V_O near the SiO₂/4H-SiC interface, polar (0001) and (000-1) faces, 0.4 Å into the amorphous SiO2 from interface 2, the C face, (000-1), of 4H-SiC against SiO2, total charge 0, reaction: Si-C + H2 → Si-H + H-C | HISS (remark: one path at one site in one model; not checked against measurements) | forward barrier: 0.96 eV | reverse barrier: 2.96 eV | reaction energy (final less initial state): -2.00 eV
regular silicon-oxygen bond near the interface of amorphous SiO₂ on amorphous InGaZnO₄, 0.4 Å into the amorphous InGaZnO4 from interface 1, total charge 0, reaction: Si-O + H2S → Si-SH + H-O | r2SCAN meta-GGA (remark: one path at one site in one model; not checked against measurements) | forward barrier: 3.62 eV | reverse barrier: 2.17 eV | reaction energy (final less initial state): 1.45 eV
Si dangling bond with three Si back-bonds in the near-interface region of Si(001) covered by HfO₂, 0.6 Å into the Si from interface 1, the upper (001) face of Si against HfO2, total charge 0, reaction: Si• + H2 → Si-H + H | LC-ωPBE (remark: one path at one site in one model; the released atom ends up bonded, not free; the same calculation in HSE06 missed its lab check) | forward barrier: 1.08 eV | reverse barrier: 0.72 eV | reaction energy (final less initial state): 0.36 eV
Si•(O₂Si) dangling bond near the Si(001)/SiO₂ boundary in interface model 2, 0.9 Å into the amorphous SiO2 from interface 1, total charge 0, reaction: Si-H → bare Si + H on a nearby anion | r2SCAN meta-GGA (remark: one path at one site in one model; a route with other bond changes is lower; the same calculation in HSE06 missed its lab check) | forward barrier: 3.53 eV | reverse barrier: 0.92 eV
O vacancy near the interface of HfO₂ on SiO₂ on Si(001), 2.6 Å into the amorphous SiO2 from interface 1, the upper (001) face of Si against SiO2, total charge 0, reaction: among the atoms of Si-Si + HF, a step that breaks F-H and forms Hf-O, O-Hf, Si-H and Si-F | HISS (remark: one path at one site in one model; a more direct path may be much lower; the reactants have a lower arrangement; not checked against measurements) | forward barrier: 0.87 eV
near-interface regular oxygen atom, a-HfO₂ on a-In₂O₃, 6.5 Å into the amorphous In2O3 from interface 2, total charge +1, reaction: O-H → H on another O, sought towards the channel's middle | r2SCAN meta-GGA (remark: one path at one site in one model; may include a change elsewhere in the stack; a doubtful saddle; no saddle lies above both ends; not checked against measurements) | forward barrier: 0.00 eV | reverse barrier: 0.88 eV
vacant O site near the boundary between non-crystalline HfO₂ and non-crystalline InGa₃Zn₂O₈, 2.0 Å into the amorphous HfO2 from interface 1, total charge +2, reaction: H in the O vacancy + H on a nearby anion → the vacancy + H2 | r2SCAN meta-GGA (remark: one path at one site in one model; not checked against measurements) | forward barrier: 0.71 eV | reverse barrier: 0.54 eV | reaction energy (final less initial state): 0.17 eV
Si₂Ge-back-bonded Ge dangling bond near the interface of SiO₂ with strain-free Si₀.₂₅Ge₀.₇₅(001), 1.4 Å into the Si0.25Ge0.75 from interface 1, total charge 0, reaction: Ge• + H2O → Ge-OH + H | HISS (remark: one path at one site in one model; the released atom ends up bonded, not free; not checked against measurements) | forward barrier: 1.69 eV | reverse barrier: 1.11 eV | reaction energy (final less initial state): 0.58 eV
Si₂Ge≡Si• centre near the interface of SiO₂ on Si₀.₅Ge₀.₅(001) pseudomorphically strained to Si, 0.8 Å into the Si0.5Ge0.5 from interface 2, total charge 0, reaction: Si• + HF → Si-F + H | HSE06 hybrid DFT (remark: one path at one site in one model; the bonds that change differ from those named; the released atom ends up bonded, not free; not checked against measurements) | forward barrier: 1.37 eV | reverse barrier: 2.05 eV | reaction energy (final less initial state): -0.68 eV
a Si dangling bond (backed by two Ge and one Si) near the interface of HfO2/SiO2 on Si0.75Ge0.25(001) strained to Si, 0.6 Å into the Si0.75Ge0.25 from interface 4, the lower (001) face of Si0.75Ge0.25 against SiO2, total charge 0, reaction: Si• + H2 → Si-H + H | LC-ωPBE (remark: one path at one site in one model; the released atom ends up bonded, not free; an end point may not be fully relaxed; more than one step, with one saddle converged; the same calculation in HSE06 missed its lab check) | forward barrier: 1.03 eV
a Ga dangling bond (backed by two As and one O) near the interface of Al2O3 on Ga-terminated GaAs(001), 0.8 Å into the GaAs from interface 1, the upper cation-terminated (001) face of GaAs against Al2O3, total charge 0, reaction: Ga-H + H′2 → Ga-H′ + HH′ | r2SCAN+rVV10 (remark: one path at one site in one model; the start was held apart, and is no minimum; a doubtful saddle; no saddle lies above both ends; not checked against measurements) | forward barrier: 0.00 eV
vacant O site near the boundary between non-crystalline HfO₂ and non-crystalline SiO₂, 2.0 Å into the amorphous HfO2 from interface 1, total charge +1, reaction: H in the O vacancy → the vacancy + H on a nearby anion | r2SCAN meta-GGA (remark: one path at one site in one model; not checked against measurements) | forward barrier: 2.89 eV
vacant O site near the boundary between non-crystalline HfO₂ and non-crystalline InGaZn₄O₇, 0.6 Å into the amorphous InGaZn4O7 from interface 1, total charge 0, reaction: the O vacancy + H2 → 2 H on its cations | HSE06 hybrid DFT (remark: one path at one site in one model; the H2 is bound to the site; the reactants have a lower arrangement; not checked against measurements) | forward barrier: 0.07 eV
Ga DB backed by three N atoms near the GaN(11̄00)/Si₃N₄ interface, 0.7 Å into the GaN from interface 1, total charge 0, reaction: Ga• + H2 → Ga-H + H | r2SCAN meta-GGA (remark: one path at one site in one model; a doubtful saddle; no saddle lies above both ends; not checked against measurements) | forward barrier: 1.09 eV
a regular Zn-O bond near the interface of amorphous Al2O3 on amorphous InGa3Zn2O8, 1.6 Å into the amorphous InGa3Zn2O8 from interface 1, total charge 0, reaction: Zn-O + H2O → Zn-OH + H-O | RPBE (remark: one path at one site in one model; the bonds that change differ from those named; not checked against measurements) | forward barrier: 0.70 eV | reverse barrier: 0.47 eV | reaction energy (final less initial state): 0.23 eV
unsaturated Si bond on an Si atom bonded to one Ge, one O and one Si near the interface of HfO₂/SiO₂ on Si₀.₅Ge₀.₅(001) with the in-plane lattice constant of Si, 0.4 Å into the Si0.5Ge0.5 from interface 4, the lower (001) face of Si0.5Ge0.5 against SiO2, total charge +1, reaction: Si-H + H on an anion → bare Si + H2 | r2SCAN meta-GGA (remark: one path at one site in one model; the reactants have a lower arrangement; the same calculation in HSE06 missed its lab check) | forward barrier: 0.75 eV | reaction energy (final less initial state): 0.04 eV
threefold-coordinated Ga with a dangling bond, bonded to two As and one O, near the interface of Al₂O₃ on the cation-terminated In₀.₅Ga₀.₅As(001) surface, 0.5 Å into the In0.5Ga0.5As from interface 2, the lower cation-terminated (001) face of In0.5Ga0.5As against Al2O3, total charge 0, reaction: Ga-H → bare Ga + H in a nearby bond | HSE06 hybrid DFT (remark: one path at one site in one model; the bonds that change differ from those named; not checked against measurements) | forward barrier: 1.17 eV
an O vacancy near the interface of amorphous HfO2 on amorphous Al2O3, 5.0 Å into the amorphous Al2O3 from interface 1, total charge +2, reaction: H in the O vacancy + H on a nearby anion → the vacancy + H2 | HSE06 hybrid DFT (remark: one path at one site in one model; not checked against measurements) | forward barrier: 1.26 eV | reverse barrier: 0.31 eV | reaction energy (final less initial state): 0.95 eV
regular gallium-oxygen bond near the interface of amorphous Al₂O₃ on amorphous InGaZnO₄, 2.3 Å into the amorphous InGaZnO4 from interface 1, total charge 0, reaction: among the atoms of Ga-O + HF, a step that breaks Ga-O and O-H and forms O-H | r2SCAN+rVV10 (remark: one path at one site in one model; a more direct path may be much lower; not checked against measurements) | forward barrier: 0.46 eV | reverse barrier: 0.60 eV
a regular Si-N bond near the interface of Si2N2O on Si(001), 2.2 Å into the amorphous Si2N2O from interface 1, total charge 0, reaction: Si-N + H2 → Si-H + H-N | HSE06 hybrid DFT (remark: one path at one site in one model; not checked against measurements) | forward barrier: 0.89 eV | reverse barrier: 1.77 eV | reaction energy (final less initial state): -0.88 eV
vacant O site near the interface of SiO₂ on both polar faces of Al₀.₂₅Ga₀.₇₅N, 1.0 Å into the amorphous SiO2 from interface 1, the metal face, (0001), of Al0.25Ga0.75N against SiO2, total charge 0, reaction: the O vacancy + H2 → 2 H on its cations | r2SCAN meta-GGA (remark: one path at one site in one model; the reactants have a lower arrangement; not checked against measurements) | forward barrier: 0.41 eV | reaction energy (final less initial state): -0.92 eV
SiO₂ on Si₀.₇₅Ge₀.₂₅(001) with the in-plane lattice parameter of the Si₀.₇₅Ge₀.₂₅ fixed to that of Si, Si dangling bond (backed by two Si and one Ge, a model of the Pb1 centre) near the interface, 1.0 Å into the Si0.75Ge0.25 from interface 1, total charge 0, reaction: Si• + H2 → Si-H + H | HSE06 hybrid DFT (remark: one path at one site in one model; this method missed its lab check) | forward barrier: 1.22 eV | reverse barrier: 0.16 eV | reaction energy (final less initial state): 1.06 eV
vacant O site near the boundary between non-crystalline Al₂O₃ and non-crystalline SiO₂, 6.1 Å into the amorphous SiO2 from interface 1, total charge 0, reaction: among the atoms of Si-Si + H2, a step that breaks H-H and forms Si-H and Si-H | HISS (remark: one path at one site in one model; a more direct path may be much lower; may include a change elsewhere in the stack; not checked against measurements) | forward barrier: 1.04 eV | reverse barrier: 4.29 eV
Ge dangling bond with three Ge back-bonds in the near-interface region of Ge(001) covered by Al₂O₃, 0.6 Å into the Ge from interface 2, the lower (001) face of Ge against Al2O3, total charge +1, reaction: Ge-H + H on an anion → bare Ge + H2 | r2SCAN meta-GGA (remark: one path at one site in one model; a doubtful saddle; no saddle lies above both ends; the reactants have a lower arrangement; a lower spin state wasn't relaxed; not checked against measurements) | forward barrier: 1.89 eV
vacant N site near the interface of Si₃N₄ on both polar faces of Al₀.₂₅Ga₀.₇₅N, 1.2 Å into the amorphous Si3N4 from interface 1, the metal face, (0001), of Al0.25Ga0.75N against Si3N4, total charge +1, reaction: the N vacancy + H2 → 2 H on its cations | HSE06 hybrid DFT (remark: one path at one site in one model; not checked against measurements) | forward barrier: 0.50 eV | reverse barrier: 2.31 eV | reaction energy (final less initial state): -1.81 eV
vacant O site near the boundary between Al₂SiO₅ and GaN(0001), 0.8 Å into the amorphous Al2SiO5 from interface 1, the Ga face, (0001), of GaN against Al2SiO5, total charge +1, reaction: H in the O vacancy → the vacancy + H on a nearby anion | r2SCAN meta-GGA (remark: one path at one site in one model; not checked against measurements) | forward barrier: 2.51 eV
vacant N site near the boundary between Al₂O₃ and GaN(0001), 4.1 Å into the GaN from interface 1, the Ga face, (0001), of GaN against Al2O3, total charge +2, reaction: H in the N vacancy → the vacancy + H on a nearby anion | HISS (remark: one path at one site in one model; not checked against measurements) | forward barrier: 2.60 eV
V_O near the interface of an amorphous Al₂O₃ layer on bixbyite In₂O₃(001), 0.1 Å into the amorphous Al2O3 from interface 1, total charge +1, reaction: H in the O vacancy → the vacancy + H on a nearby anion | HSE06 hybrid DFT (remark: one path at one site in one model; not checked against measurements) | forward barrier: 0.96 eV | reverse barrier: 1.32 eV | reaction energy (final less initial state): -0.36 eV
regular silicon-silicon bond near the interface of Si₄O₅N₂ on Si(001), 1.0 Å into the Si from interface 1, total charge 0, reaction: Si-Si + H2O → Si-OH + H-Si | r2SCAN+rVV10 (remark: one path at one site in one model; not checked against measurements) | forward barrier: 2.07 eV | reverse barrier: 1.83 eV | reaction energy (final less initial state): 0.24 eV
threefold-coordinated Ge atom bonded to two Ge and one O, close to the GeO₂/Ge(001) interface, 0.9 Å into the Ge from interface 1, total charge +1, reaction: Ge-H + H in a bond of the channel → bare Ge + H2 | HISS (remark: one path at one site in one model; more than one step, with one saddle converged; not checked against measurements) | forward barrier: 1.41 eV | reverse barrier: 1.30 eV
regular aluminum-oxygen bond near the interface of amorphous ZrO₂ on amorphous Al₂O₃, 1.0 Å into the amorphous Al2O3 from interface 1, total charge 0, reaction: Al-O + H2 → Al-H + H-O | HISS (remark: one path at one site in one model; not checked against measurements) | forward barrier: 0.23 eV | reverse barrier: 0.35 eV | reaction energy (final less initial state): -0.12 eV
threefold-coordinated Si atom bonded to two Si and one O, close to the Al₂O₃/Si(001) interface, 0.6 Å into the Si from interface 1, the upper (001) face of Si against Al2O3, total charge +1, reaction: Si-H + H on an anion → bare Si + H2 | HSE06 hybrid DFT (remark: one path at one site in one model; this method missed its lab check) | forward barrier: 1.23 eV